compound & symmetry & method & G$_{H}$ [GPa] & Hill Young's modulus E$_{H}$ [GPa] & maximum zone-centre vibrational frequency of the computational cell [cm⁻¹] & VRH Poisson's ratio & polycrystalline longitudinal sound velocity [km/s] & transverse sound velocity v$_{t}$ of the polycrystalline aggregate [km/s] \\
\hline
ScBS2O & Cc & MACE-MPA-0 (machine-learned potential) & 43.14 & 112.0 & 1190 & 0.298 & 7.068 & 3.789 \\